Computed values

According to PET-OMat-S (machine-learned potential), Sc<sub>4</sub>GeAsTe<sub>2</sub> (P2/m) has a lowest q = 0 optical phonon frequency ν<sub>opt</sub> (minus sign if imaginary) of 76.54 1/cm.
According to SevenNet-0 (machine-learned potential), intermetallic Ti<sub>2</sub>Cr<sub>3</sub> (I4/mmm) has a lowest q = 0 optical phonon frequency ν<sub>opt</sub> (minus sign if imaginary) of 95.16 1/cm.